Computed values

r2SCAN ΔSCF on r2SCAN+rVV10 geometries predicts that a surface Ta atom (bonded to 5 N, and to Cl of the adsorbate; 0.5 Å below the adsorbate-free surface's top heavy atom; one of 3 alike) beside reacted PCl3 (split into P (on N and Ta) and 3 × Cl (on Ta)) on bare cubic TaN(100), distorted (coverage 0.65 per nm²) (remark: its lab check passed, but had no case like this; the thin slab distorts; the surface is metastable, as it has a lower form; the slab is probably too thin, so it may be 0.4 eV off; other products may be lower) has a Ta 4f7/2 binding energy shift relative to the substrate peak of 0.12 eV, an initial-state component of the Ta 4f7/2 binding energy shift with respect to the substrate line of 0.05 eV and a relaxation contribution to the Ta 4f7/2 chemical shift with respect to the substrate peak of 0.07 eV.